Computed values

formula; case; method; remark; stable charge state across the a-InGa3Zn2O8 band gap [e]
V_O + H near the interface of a-Al2O3 on a-InGa3Zn2O8; 0.4 angstroms inside the Al2O3 (amorphous) from interface 2; r²SCAN; "one site in one model; shallow levels aren't counted; the passivant doesn't stay bonded at the defect; includes a wider rearrangement of the stack"; 3
Si_Ga + H near the interface of amorphous HfO2 on amorphous InGa3Zn2O8; 3.0 angstroms inside the InGa3Zn2O8 (amorphous) from interface 1; HISS; "one site in one model; shallow levels aren't counted"; 2